1. InGa₄AlAs₆ in P3, trigonal: PET-MAD-S 1.6 (machine-learned potential) bulk modulus 63 GPa
2. SrMgAlSi₃ in P3m1, trigonal: PET-MAD-S 1.6 (machine-learned potential) bulk modulus 51 GPa
3. Ti2Ta3NbMn6 in I4mm: MACE-MPA-0 (machine-learned potential) bulk modulus 236 GPa
4. BaCa₃O₄ in Pm3̄m, cubic: SevenNet-0 (machine-learned potential) bulk modulus 92 GPa